[r2SCAN] amorphous InGaZnO4, O atom (bonded to 1 In and 2 Ga; 3.00 Å from the defect) at an O vacancy holding one H (charge +1; as H on metal; the missing O was bonded to 2 Ga and 1 Zn; nearest metals Ga at 1.9 Å, Zn at 2.4 Å, Ga at 2.9 Å, Ga at 3.0 Å and In at 3.5 Å) (remark: such values missed their lab check; a learned potential made the glass): ¹⁷O quadrupolar coupling constant C_Q = 3.55 MHz, electric-field-gradient (EFG) asymmetry η = 0.36